First-principles data

Sr<sub>2</sub>AlNbO<sub>6</sub> (strontium aluminum niobate) (space group P4/mmm)
functional: r2SCAN
remark: doubtful
CBM effective mass: 0.43 m_0

Pt<sub>2</sub>TiSe<sub>6</sub> (space group C2/m)
functional: rSCAN
remark: doubtful: the gap is so narrow that the bands may be crossed or inverted
calculated minimum direct band gap: 0.284 eV

C<sub>12</sub>H<sub>10</sub>Cl<sub>2</sub>HgN<sub>2</sub>O<sub>4</sub> (space group P-1)
functional: HSE06+D3(BJ)
calculated minimum direct band gap: 3.556 eV

ZnCs₂Si (space group Cmcm, #63)
functional: HSE06
formation energy per atom: 0.00 eV atom⁻¹